Simulation summary

* monoclinic HfO2 (P21/c), C on O's site next to N on O's site, in its lowest form at each charge: DD-r2SCAN (remark: not checked against measurements) ΔV$_{rel}$ (q = +3, E$_{F}$ = E$_{V}$) 2.9 Å^3, relaxation volume (charge state +3, electron reservoir at the CBM) 6.6 Å^3, slope of defect formation energy vs. (001) biaxial tensile strain, charge state +3, Fermi level at VBM -82 meV/%, strain derivative of the defect formation energy under uniaxial tension along [100], charge state +3, Fermi level at the VBM 49 meV/%
* 4H-SiC, Ni substituting for Si, lowest formation energy configuration for each q: DFT (r2SCAN) (remark: not checked against measurements) ΔV$_{rel}$ (q = -1, E$_{F}$ = E$_{V}$) 2.8 Å^3, relaxation volume (charge state -1, electron reservoir at the CBM) 2.5 Å^3, slope of defect formation energy vs. (001) biaxial tensile strain, charge state -1, Fermi level at VBM -36 meV/%, strain derivative of the defect formation energy under uniaxial tension along [100], charge state -1, Fermi level at the VBM -15 meV/%
* diamond cubic Si (Fd-3m), Mn on Si's site, in its lowest form at each charge: hybrid DFT (HSE06) ΔV$_{rel}$ (q = -2, E$_{F}$ = E$_{V}$) 7.0 Å^3, relaxation volume (charge state -2, electron reservoir at the CBM) 12.7 Å^3, slope of defect formation energy vs. (001) biaxial tensile strain, charge state -2, Fermi level at VBM -54 meV/%, strain derivative of the defect formation energy under uniaxial tension along [110], charge state -2, Fermi level at the VBM -25 meV/%
* beta-Si3N4 (P63/m), S on N's site next to a vacancy of N, in the lowest form on its migration path: DFT-PBEsol (remark: a rival form or path lies close; not checked against measurements) ΔV$_{rel}$ (q = +2, E$_{F}$ = E$_{V}$) 9.3 Å^3, relaxation volume (charge state +2, electron reservoir at the CBM) 13.5 Å^3